Computed values

Sn substituting for S in free-standing monolayer 1T-HfS2 | r²SCAN+rVV10 + spin-orbit coupling (remark: depends on the cell's size; a carrier spreads over the cell; such values missed their lab check) | transition level above valence band (0/-1) 1.84 eV | transition level below conduction band (0/-1) -0.28 eV | transition level relative to the vacuum level (0/-1) -4.80 eV
EtCOOH adsorbed on Si(100)-(2×1), with one OH and one H on each dimer, and every OH on the same side of the row, coverage 0.85 per nm², reacted: 1 of its O on 1 Si, 1 of its C on 1 Si, inserted into a surface bond, and in the surface 1 Si-Si bond opened | ωB97M-V//r²SCAN+rVV10 (remark: not checked against measurements; other products may be lower) | reactive adsorption energy from the gas (negative if exothermic) -1.14 eV
initially bare Ge(100), with buckled dimers (p(2×2)), after adsorbing 4.7 H per nm², reaction 1/2 H2(g) → H(surface), 1.28 nm² cell | (RPA+rSE)@PBEsol//r²SCAN+rVV10 (remark: r2SCAN+rVV10 missed its lab check on metals) | mean reaction energy (from zero up to this coverage) -0.59 eV
amorphous TiO2 with 4.1 OH per nm², reaction O-[C3H9Si]* + MoCl5 → O-MoCl4* + [C3H9Si]Cl at a full inhibitor layer of (dimethylamino)trimethylsilane (bound by SiMe3(NMe2) + H* → SiC3H9* + C2H7N; 3.4 per nm²), less one molecule per cell,, 1.46 nm² cell | optB88-vdW//r²SCAN+rVV10 (remark: not checked against measurements; from a constrained structure, not a true saddle; one patch of a glass that a learned potential made; the true top may be higher) | transition-state energy (relative to the separated reactants) -0.87 eV | activation barrier (from the adsorbed state) 0.16 eV
single Cl-for-Si substitution 3.8 Å under the mixed Co–Si termination of CoSi2(110) | BEEF-vdW on rescaled rev-vdW-DF2 geometries (remark: the same calculation in rev-vdW-DF2 missed its lab check on pure metals) | substitution energy (Cl taken from gaseous HCl minus ½ H2, Si returned to solid Si) 3.33 eV
nickel impurity at the Σ5 (210)[001] symmetric tilt boundary in fcc rhodium, substituting for Rh, 1.24 solute atoms per nm² | PBEsol (remark: the functionals differ on the solute's moment) | magnetic moment of the Ni solute 0.00 μB
Ta(CH3OH)(CH3O)2N adsorbed on (10-11)-oriented ε-TaN terminated by nitrogen atoms | r²SCAN+rVV10//rev-vdW-DF2 (remark: the same calculation in rev-vdW-DF2 missed its lab check) | formation energy (against Ta(s), CH4(g), H2O(g), NH3(g) and H2(g)) -2.75 eV
the gas-phase dissociative electron attachment e⁻ + Al(PH3) → Al⁻ + PH3 | CCSD(T)//ωB97X-D3(BJ) (remark: not checked against measurements) | thermochemical threshold energy at 0 K -0.17 eV